Within r2SCAN ΔSCF on r2SCAN+rVV10 geometries, a surface Ni atom (bonded to 4 Si, and to C of the adsorbate; level with the adsorbate-free surface's top heavy atom) beside reacted CF3COOH (split into OH (on Si) and C2F3O (on Ni and Si)) on bare NiSi(010), in the setting Pnma, whose b is the shortest axis (coverage 0.89 per nm²) (remark: its lab check passed, but had no case like this; the thin slab distorts; the surface is metastable, as it has a lower form; other products may be lower) is found to have a Ni 2p3/2 binding energy shift relative to the substrate peak of -0.70 eV, a Ni 2p3/2 CLS in the initial-state approximation, relative to the substrate peak of -0.69 eV and a ΔBE_final(Ni 2p3/2) vs. substrate peak of -0.01 eV.